Relaxed structures from a DFT study of Cd on Si's site at the Frank partial of interstitial type in Si (Fd-3m)

They can include metastable forms and reference structures, such as a clean host or a free molecule. Learned potentials proposed many of the starting structures, and made any amorphous part.

The defect in the dipole's cell (CdSi623, charge -2), relaxed in r2SCAN:
624
Lattice="20.0514 -20.3168 -0.0005 20.2121 20.3168 -0.0013 0 0 15.3992" pbc="T T T"
Si 25.346 -12.397 0.019
Si 18.634 -9.755 0.019
Si 14.099 -9.143 0.007
Si 20.887 -9.011 0.037
Si 14.132 -6.752 0.043
Si 32.286 -3.992 -0.003
Si 25.571 6.774 0.03
Si 18.811 9.019 0.035
Si 25.601 9.166 -0.002
Si 21.062 9.765 0.014
Si 14.342 12.391 0.02
Si 25.365 -10.055 0.053
Si 27.651 -9.529 0.093
Si 27.651 -7.149 0.103
Si 20.922 -6.659 0.072
Si 29.909 -6.556 0.104
Si 23.204 -5.974 0.087
Si 16.366 -5.886 0.065
Si 29.954 -4.155 0.131
Si 23.258 -3.598 0.119
Si 16.389 -3.508 0.113
Si 25.555 -2.905 0.136
Si 11.809 -2.799 0.119
Si 18.666 -2.735 0.118
Si 21.046 2.745 0.114
Si 27.914 2.837 0.098
Si 23.322 3.521 0.099
Si 16.457 3.605 0.132
Si 23.34 5.901 0.055
Si 16.502 5.979 0.093
Si 9.774 6.56 0.127
Si 18.782 6.667 0.071
Si 12.04 7.142 0.113
Si 12.04 9.523 0.093
Si 14.327 10.049 0.054
Si 25.607 -0.491 0.211
Si 18.723 -0.365 0.18
Si 21 0.373 0.173
Si 14.17 2.899 0.162
Si 9.754 4.164 0.175
Si 27.898 0.333 0.321
Si 14.182 0.482 0.277
Si 11.922 -0.288 0.426
Si 8.3 -1.337 1.479
Si 6.012 -1.137 1.606
Si 33.775 -1.129 1.73
Si 5.947 1.124 1.662
Si 33.775 1.142 1.708
Si 31.545 1.515 1.654
Si 3.835 1.952 1.748
Si 37.778 1.98 1.742
Si 22.081 18.347 1.742
Si 19.719 -19.146 1.759
Si 17.536 -15.992 1.847
Si 6.405 -4.771 1.843
Si 8.521 -3.632 1.844
Si 35.878 -1.951 1.796
Si 22.141 16.004 1.84
Si 19.931 19.157 1.765
Si 24.107 -16.064 1.875
Si 19.735 -15.204 1.863
Si 26.435 -13.254 1.943
Si 13.072 -13.159 1.88
Si 19.736 -12.871 1.902
Si 15.253 -12.201 1.898
Si 21.974 -12.146 1.921
Si 15.261 -9.846 1.93
Si 10.8 -9.557 1.894
Si 17.492 -9.005 1.948
Si 10.87 -7.185 1.889
Si 33.354 -4.782 1.933
Si 35.64 -4.251 1.886
Si 31.202 3.765 1.892
Si 6.353 4.738 1.901
Si 33.315 4.843 1.861
Si 28.83 7.216 1.884
Si 22.213 9.025 1.941
Si 28.898 9.588 1.89
Si 24.443 9.878 1.92
Si 17.715 12.152 1.92
Si 24.455 12.238 1.887
Si 19.952 12.879 1.899
Si 26.639 13.218 1.867
Si 19.945 15.212 1.86
Si 28.738 -10.444 2.023
Si 22.002 -9.809 1.959
Si 24.28 -9.184 1.979
Si 31.002 -7.491 2.02
Si 24.311 -6.82 2.01
Si 17.518 -6.643 1.985
Si 26.594 -6.204 2.031
Si 12.978 -6.009 1.972
Si 19.782 -5.878 2
Si 12.979 -3.579 2.034
Si 19.823 -3.515 2.036
Si 22.114 -2.791 2.046
Si 15.235 -2.724 2.045
Si 24.484 2.738 2.025
Si 19.892 3.527 2.035
Si 26.731 3.604 2.013
Si 19.926 5.891 1.997
Si 26.726 6.034 1.959
Si 13.109 6.208 2.041
Si 22.189 6.661 1.977
Si 15.392 6.824 2.015
Si 8.689 7.494 2.037
Si 15.417 9.185 1.982
Si 17.694 9.816 1.958
Si 10.953 10.445 2.019
Si 13.265 13.223 1.963
Si 26.649 -3.796 2.058
Si 28.93 -3.142 2.097
Si 22.167 -0.417 2.087
Si 24.451 0.341 2.117
Si 17.581 0.425 2.112
Si 17.604 2.8 2.057
Si 10.79 3.157 2.135
Si 13.071 3.802 2.078
Si 15.315 -0.332 2.172
Si 28.879 -0.697 2.386
Si 10.876 0.721 2.428
Si 8.822 -0.064 3.342
Si 30.904 0.103 3.363
Si 5.033 -1.929 3.554
Si 32.559 -1.579 3.639
Si 7.141 1.595 3.586
Si 34.724 1.954 3.632
Si 20.741 -18.344 3.692
Si 2.876 -1.162 3.659
Si 36.873 -1.141 3.712
Si 2.83 1.153 3.672
Si 36.86 1.174 3.704
Si 18.95 18.348 3.712
Si 20.815 -16.001 3.784
Si 23.035 -15.266 3.803
Si 16.457 -15.214 3.785
Si 23.067 -12.951 3.843
Si 16.414 -12.89 3.82
Si 18.63 -12.092 3.834
Si 11.944 -10.209 3.825
Si 9.72 -6.533 3.805
Si 5.198 -4.219 3.759
Si 9.746 -4.147 3.793
Si 32.26 -3.871 3.825
Si 7.438 3.88 3.823
Si 29.938 4.216 3.812
Si 34.505 4.245 3.775
Si 29.966 6.592 3.818
Si 32.099 7.748 3.807
Si 25.599 9.168 3.849
Si 27.751 10.247 3.816
Si 21.068 12.108 3.827
Si 27.808 12.609 3.797
Si 23.284 12.913 3.808
Si 16.626 12.951 3.848
Si 23.241 15.237 3.77
Si 16.658 15.265 3.811
Si 18.875 16.005 3.787
Si 25.349 -12.395 3.869
Si 25.368 -10.051 3.902
Si 18.638 -9.75 3.87
Si 27.655 -9.523 3.943
Si 14.101 -9.141 3.858
Si 20.889 -9.008 3.887
Si 14.132 -6.75 3.895
Si 20.921 -6.657 3.922
Si 23.201 -5.973 3.937
Si 16.367 -5.886 3.914
Si 23.322 3.519 3.945
Si 23.339 5.9 3.903
Si 16.502 5.979 3.942
Si 18.782 6.667 3.92
Si 25.569 6.775 3.881
Si 18.811 9.019 3.885
Si 12.039 9.523 3.942
Si 21.062 9.765 3.863
Si 14.33 10.039 3.912
Si 14.35 12.376 3.883
Si 27.658 -7.141 3.954
Si 29.923 -6.557 3.961
Si 29.945 -4.159 3.998
Si 23.253 -3.597 3.97
Si 16.389 -3.507 3.962
Si 25.542 -2.89 3.988
Si 11.808 -2.8 3.97
Si 18.668 -2.734 3.965
Si 18.73 -0.364 4.021
Si 21.01 0.374 4.008
Si 21.046 2.745 3.96
Si 27.896 2.831 3.95
Si 14.17 2.898 4.011
Si 16.457 3.605 3.98
Si 9.753 4.163 4.025
Si 9.773 6.559 3.977
Si 12.039 7.142 3.962
Si 25.539 -0.469 4.092
Si 14.181 0.481 4.124
Si 27.796 0.313 4.22
Si 11.921 -0.29 4.274
Si 8.296 -1.337 5.329
Si 31.398 1.363 5.338
Si 6.007 -1.137 5.459
Si 5.936 1.124 5.517
Si 33.684 1.157 5.498
Si 19.766 -19.147 5.635
Si 35.853 -1.945 5.626
Si 33.747 -1.106 5.569
Si 3.821 1.951 5.607
Si 37.842 1.99 5.634
Si 22.097 18.344 5.603
Si 19.953 19.157 5.633
Si 24.105 -16.065 5.726
Si 17.552 -15.984 5.706
Si 19.746 -15.199 5.718
Si 13.056 -13.19 5.727
Si 15.242 -12.216 5.747
Si 10.799 -9.553 5.749
Si 10.87 -7.183 5.742
Si 6.404 -4.769 5.694
Si 35.634 -4.248 5.729
Si 8.521 -3.631 5.695
Si 31.174 3.662 5.693
Si 33.29 4.799 5.702
Si 28.816 7.235 5.747
Si 28.89 9.601 5.747
Si 24.454 12.24 5.737
Si 26.638 13.22 5.718
Si 19.951 15.209 5.716
Si 22.147 16.001 5.694
Si 26.434 -13.254 5.793
Si 19.742 -12.867 5.756
Si 21.978 -12.144 5.773
Si 15.255 -9.857 5.781
Si 22.003 -9.808 5.809
Si 24.28 -9.185 5.829
Si 17.487 -9.011 5.798
Si 17.513 -6.648 5.836
Si 12.978 -6.008 5.823
Si 19.776 -5.882 5.85
Si 33.338 -4.736 5.751
Si 6.352 4.737 5.751
Si 19.925 5.891 5.846
Si 26.719 6.036 5.812
Si 22.188 6.661 5.825
Si 22.212 9.025 5.791
Si 15.42 9.179 5.836
Si 17.696 9.813 5.81
Si 24.441 9.881 5.77
Si 17.719 12.149 5.774
Si 19.956 12.876 5.752
Si 13.258 13.254 5.796
Si 28.739 -10.444 5.872
Si 31.004 -7.496 5.873
Si 24.307 -6.822 5.859
Si 26.588 -6.205 5.88
Si 26.629 -3.798 5.907
Si 12.98 -3.578 5.885
Si 19.815 -3.518 5.886
Si 22.102 -2.792 5.896
Si 15.235 -2.723 5.895
Si 22.129 -0.417 5.948
Si 24.468 2.738 5.879
Si 17.603 2.799 5.905
Si 19.889 3.527 5.882
Si 26.719 3.603 5.864
Si 13.072 3.801 5.927
Si 13.11 6.207 5.89
Si 15.394 6.819 5.867
Si 8.689 7.494 5.886
Si 10.955 10.441 5.87
Si 28.906 -3.15 5.952
Si 15.316 -0.332 6.018
Si 24.391 0.343 5.984
Si 17.582 0.425 5.955
Si 10.791 3.156 5.984
Si 28.822 -0.709 6.224
Si 10.88 0.72 6.276
Si 8.827 -0.065 7.189
Si 30.859 0.078 7.173
Si 5.037 -1.93 7.411
Si 7.147 1.596 7.431
Si 34.649 1.951 7.448
Si 32.531 -1.583 7.476
Si 2.881 -1.162 7.522
Si 2.831 1.152 7.544
Si 36.8 1.174 7.528
Si 20.742 -18.346 7.578
Si 20.817 -16.001 7.641
Si 16.447 -15.219 7.634
Si 5.2 -4.221 7.612
Si 9.748 -4.145 7.643
Si 36.839 -1.141 7.553
Si 29.941 4.181 7.633
Si 34.489 4.243 7.622
Si 27.808 12.616 7.649
Si 23.243 15.236 7.625
Si 18.869 16.008 7.635
Si 18.926 18.353 7.558
Si 23.036 -15.266 7.656
Si 23.066 -12.952 7.696
Si 16.408 -12.896 7.669
Si 25.348 -12.396 7.72
Si 18.625 -12.096 7.683
Si 11.945 -10.217 7.673
Si 18.634 -9.754 7.72
Si 14.098 -9.144 7.708
Si 20.885 -9.012 7.737
Si 14.131 -6.753 7.745
Si 9.72 -6.529 7.656
Si 32.252 -3.876 7.67
Si 7.439 3.881 7.672
Si 29.972 6.567 7.651
Si 25.561 6.78 7.73
Si 32.096 7.737 7.653
Si 18.812 9.017 7.737
Si 25.597 9.171 7.698
Si 21.063 9.763 7.715
Si 27.745 10.257 7.669
Si 21.07 12.106 7.68
Si 14.344 12.394 7.72
Si 23.285 12.913 7.661
Si 16.624 12.955 7.695
Si 16.652 15.27 7.657
Si 25.367 -10.053 7.752
Si 27.653 -9.526 7.792
Si 27.653 -7.145 7.802
Si 20.915 -6.662 7.772
Si 29.918 -6.563 7.811
Si 23.195 -5.978 7.787
Si 16.364 -5.888 7.765
Si 29.937 -4.166 7.843
Si 23.24 -3.603 7.819
Si 16.387 -3.509 7.813
Si 25.524 -2.896 7.838
Si 11.81 -2.798 7.82
Si 18.662 -2.736 7.816
Si 21.036 2.745 7.811
Si 27.885 2.821 7.796
Si 23.309 3.523 7.795
Si 16.459 3.602 7.83
Si 23.333 5.903 7.755
Si 16.504 5.975 7.793
Si 9.775 6.559 7.826
Si 18.783 6.666 7.771
Si 12.041 7.14 7.811
Si 12.041 9.521 7.791
Si 14.328 10.05 7.754
Si 25.506 -0.476 7.936
Si 18.711 -0.366 7.875
Si 20.98 0.374 7.862
Si 14.171 2.899 7.861
Si 9.754 4.163 7.874
Si 14.186 0.482 7.974
Si 11.925 -0.288 8.124
Si 27.759 0.301 8.058
Si 31.377 1.369 9.129
Si 8.305 -1.336 9.179
Si 6.018 -1.137 9.31
Si 33.657 1.154 9.345
Si 33.714 -1.108 9.42
Si 5.955 1.124 9.367
Si 19.693 -19.147 9.493
Si 6.407 -4.769 9.546
Si 8.523 -3.631 9.546
Si 35.826 -1.942 9.474
Si 3.845 1.953 9.458
Si 37.743 1.976 9.495
Si 31.161 3.66 9.534
Si 22.14 16.003 9.544
Si 22.075 18.347 9.454
Si 19.923 19.157 9.485
Si 24.109 -16.062 9.578
Si 17.533 -15.995 9.557
Si 19.733 -15.207 9.568
Si 26.436 -13.254 9.643
Si 13.052 -13.197 9.577
Si 19.732 -12.874 9.606
Si 15.236 -12.221 9.596
Si 21.97 -12.15 9.623
Si 15.252 -9.861 9.63
Si 10.798 -9.553 9.594
Si 17.484 -9.014 9.648
Si 10.873 -7.183 9.589
Si 33.335 -4.739 9.596
Si 35.629 -4.247 9.578
Si 6.355 4.738 9.601
Si 33.28 4.79 9.554
Si 28.817 7.226 9.578
Si 22.213 9.024 9.643
Si 28.896 9.594 9.586
Si 24.442 9.879 9.623
Si 17.716 12.153 9.624
Si 24.456 12.238 9.589
Si 19.952 12.879 9.601
Si 26.639 13.221 9.571
Si 13.256 13.251 9.642
Si 19.944 15.212 9.565
Si 28.739 -10.445 9.721
Si 21.997 -9.814 9.659
Si 24.274 -9.191 9.679
Si 31.004 -7.502 9.72
Si 24.3 -6.829 9.708
Si 17.51 -6.651 9.686
Si 26.581 -6.215 9.729
Si 12.979 -6.006 9.673
Si 19.773 -5.885 9.7
Si 12.981 -3.577 9.735
Si 19.81 -3.522 9.738
Si 22.096 -2.797 9.748
Si 15.236 -2.722 9.746
Si 24.456 2.736 9.724
Si 19.89 3.527 9.737
Si 26.701 3.608 9.7
Si 19.926 5.89 9.699
Si 26.716 6.036 9.654
Si 13.111 6.207 9.74
Si 22.188 6.661 9.679
Si 15.394 6.821 9.713
Si 8.69 7.494 9.736
Si 15.419 9.182 9.678
Si 17.694 9.816 9.659
Si 10.956 10.437 9.718
Si 26.615 -3.811 9.752
Si 28.889 -3.165 9.793
Si 22.107 -0.422 9.793
Si 24.358 0.342 9.823
Si 17.581 0.425 9.814
Si 17.604 2.799 9.759
Si 10.792 3.156 9.834
Si 13.072 3.801 9.777
Si 15.316 -0.331 9.873
Si 28.784 -0.722 10.033
Si 10.883 0.721 10.127
Si 30.82 0.065 10.94
Si 8.832 -0.066 11.042
Si 5.037 -1.93 11.255
Si 32.494 -1.59 11.333
Si 7.155 1.595 11.285
Si 20.743 -18.346 11.401
Si 2.881 -1.162 11.362
Si 36.798 -1.146 11.415
Si 2.832 1.151 11.376
Si 36.698 1.168 11.412
Si 34.504 1.904 11.374
Si 18.895 18.356 11.412
Si 20.814 -16.002 11.488
Si 23.033 -15.266 11.505
Si 16.427 -15.237 11.485
Si 23.065 -12.953 11.544
Si 16.394 -12.909 11.519
Si 18.614 -12.104 11.533
Si 11.945 -10.214 11.519
Si 9.722 -6.532 11.503
Si 5.198 -4.22 11.461
Si 9.75 -4.147 11.492
Si 32.245 -3.887 11.514
Si 7.441 3.881 11.523
Si 29.92 4.2 11.465
Si 34.465 4.213 11.478
Si 29.968 6.578 11.49
Si 32.092 7.743 11.499
Si 25.601 9.166 11.548
Si 27.752 10.245 11.515
Si 21.068 12.107 11.529
Si 27.812 12.607 11.497
Si 23.284 12.913 11.51
Si 16.62 12.958 11.546
Si 23.241 15.236 11.472
Si 16.644 15.275 11.51
Si 18.86 16.01 11.485
Si 25.347 -12.398 11.569
Si 25.365 -10.055 11.602
Si 18.629 -9.761 11.57
Si 27.651 -9.53 11.642
Si 14.098 -9.142 11.557
Si 20.881 -9.017 11.587
Si 14.132 -6.752 11.593
Si 20.913 -6.666 11.622
Si 23.193 -5.983 11.637
Si 16.365 -5.887 11.615
Si 27.868 2.837 11.627
Si 23.338 5.9 11.607
Si 16.503 5.979 11.643
Si 18.782 6.667 11.621
Si 25.568 6.774 11.581
Si 18.811 9.018 11.586
Si 12.04 9.521 11.642
Si 21.062 9.765 11.565
Si 14.328 10.043 11.6
Si 14.344 12.382 11.563
Si 27.652 -7.15 11.651
Si 29.917 -6.576 11.655
Si 29.934 -4.184 11.676
Si 23.238 -3.609 11.67
Si 16.388 -3.508 11.663
Si 25.524 -2.906 11.687
Si 11.81 -2.798 11.67
Si 18.664 -2.736 11.669
Si 18.72 -0.366 11.733
Si 20.995 0.373 11.725
Si 21.043 2.744 11.666
Si 14.17 2.899 11.712
Si 23.318 3.52 11.651
Si 16.458 3.605 11.681
Si 9.755 4.164 11.724
Si 9.775 6.559 11.676
Si 12.041 7.141 11.661
Si 25.469 -0.489 11.762
Si 27.689 0.328 11.829
Si 14.184 0.482 11.826
Si 11.925 -0.288 11.975
Si 31.083 1.333 12.935
Si 8.302 -1.339 13.028
Si 6.014 -1.137 13.157
Si 5.948 1.124 13.212
Si 19.721 -19.15 13.316
Si 35.759 -1.925 13.333
Si 33.606 -1.151 13.332
Si 33.412 1.108 13.271
Si 3.836 1.952 13.3
Si 37.781 1.976 13.306
Si 22.083 18.345 13.294
Si 19.934 19.155 13.318
Si 24.107 -16.064 13.425
Si 17.535 -15.996 13.402
Si 19.733 -15.205 13.415
Si 13.04 -13.198 13.424
Si 15.228 -12.223 13.445
Si 10.799 -9.555 13.442
Si 10.872 -7.185 13.438
Si 6.406 -4.772 13.393
Si 33.335 -4.768 13.437
Si 35.617 -4.239 13.428
Si 8.523 -3.633 13.394
Si 31.124 3.646 13.366
Si 33.257 4.786 13.395
Si 28.828 7.216 13.434
Si 28.899 9.587 13.439
Si 24.455 12.238 13.437
Si 19.951 12.88 13.45
Si 26.64 13.217 13.417
Si 19.943 15.213 13.412
Si 22.14 16.002 13.391
Si 26.434 -13.255 13.493
Si 19.734 -12.872 13.453
Si 21.973 -12.147 13.471
Si 15.251 -9.861 13.478
Si 22 -9.811 13.508
Si 24.279 -9.186 13.529
Si 17.483 -9.014 13.497
Si 17.512 -6.65 13.535
Si 12.978 -6.007 13.521
Si 6.353 4.737 13.45
Si 19.926 5.891 13.548
Si 26.725 6.032 13.506
Si 22.189 6.661 13.528
Si 22.213 9.025 13.491
Si 15.417 9.185 13.531
Si 17.694 9.816 13.508
Si 24.444 9.878 13.47
Si 17.715 12.152 13.471
Si 13.255 13.231 13.483
Si 28.737 -10.447 13.571
Si 30.999 -7.501 13.573
Si 24.308 -6.822 13.557
Si 26.593 -6.209 13.578
Si 19.776 -5.883 13.551
Si 26.645 -3.798 13.6
Si 12.98 -3.578 13.584
Si 19.816 -3.519 13.589
Si 28.931 -3.138 13.61
Si 22.105 -2.795 13.601
Si 15.235 -2.722 13.596
Si 24.477 2.735 13.581
Si 17.604 2.8 13.609
Si 19.891 3.527 13.587
Si 26.727 3.603 13.564
Si 13.072 3.802 13.628
Si 13.11 6.208 13.591
Si 15.393 6.824 13.565
Si 8.688 7.492 13.586
Si 10.953 10.438 13.569
Si 28.804 -0.676 13.695
Si 22.141 -0.42 13.657
Si 15.315 -0.331 13.723
Si 24.412 0.339 13.694
Si 17.58 0.426 13.665
Si 10.792 3.157 13.684
Si 10.88 0.721 13.976
Si 8.828 -0.066 14.89
Si 5.036 -1.931 15.103
Si 7.15 1.595 15.131
Si 34.575 1.937 15.125
Si 20.743 -18.346 15.242
Si 2.88 -1.163 15.208
Si 36.818 -1.145 15.239
Cd 30.759 0.076 15.172
Si 2.832 1.151 15.223
Si 36.746 1.171 15.204
Si 18.91 18.357 15.242
Si 20.814 -16.003 15.334
Si 16.431 -15.227 15.328
Si 5.199 -4.221 15.309
Si 9.748 -4.147 15.342
Si 32.517 -1.731 15.3
Si 34.466 4.234 15.312
Si 29.982 6.561 15.349
Si 27.811 12.608 15.346
Si 23.241 15.236 15.32
Si 18.862 16.011 15.332
Si 23.034 -15.266 15.353
Si 23.065 -12.953 15.393
Si 16.401 -12.9 15.364
Si 18.62 -12.098 15.381
Si 11.945 -10.214 15.368
Si 9.721 -6.533 15.353
Si 7.439 3.881 15.372
Si 29.97 4.175 15.354
Si 32.098 7.742 15.354
Si 27.752 10.245 15.364
Si 21.068 12.107 15.377
Si 23.284 12.913 15.358
Si 16.621 12.957 15.392
Si 16.645 15.272 15.353
